Computed values

According to PW91, a two-dimensional structure of WSeTe (two layers, turned 180°, Te over Se) (remark: doubtful) has a VBM depth below vacuum of 5.23 eV.
According to MACE-MPA-0 (machine-learned potential), TaVCN (No. 156) has an E$_{form}$ of -0.56 eV/atom.
At the DFT-PBEsol level, Co$_{2}$Pd$_{2}$BiSbAs$_{2}$ (No. 25) (1 + 1 superlattice) shows a density of states N(E) averaged over approximately E$_{F}$ ± 0.4 eV of 0.691 states/eV per atom and a Γ-point frequency of the computational cell's topmost phonon branch of 269.8 cm-1.
According to PBE+D3(BJ), HfZrS2Se2 (Pm) has a mean bond length at the Se site for 3-fold coordination of 2.679 Å.